At the TASK level, V_Si near the SiO2/Si0.25Ge0.75(001) interface (Si0.25Ge0.75 strain-relaxed) (distance to interface 1 = 0.2 Å, in a-SiO2, nearest neighbors 2 × O, 2 × Si) (remark: one site in one model; shallow levels aren't counted; the defect moves or rebonds away from this site; includes a wider rearrangement of the stack) shows an equilibrium charge state with EF = E_VBM of Si0.25Ge0.75 of 0.00 e and a q(EF = E_CBM), Si0.25Ge0.75 of -2 e.